DFT results

NaKRb2Cs2As2 in P3m1
functional: PET-OMat-S (machine-learned potential)
ΔHf: -0.29 eV per atom

Rh3Ru2OsBa3P6 in F222
functional: HSE06
ΔHf: -1.13 eV per atom

Ga2InZnBa in Imm2
functional: HSE06
remark: doubtful: it includes the strain energy of another functional's geometry
ΔHf: -0.41 eV per atom

Na2HgSnSe4 in I-4
functional: TM
remark: doubtful: it includes the strain energy of another functional's geometry
ΔHf: -0.62 eV per atom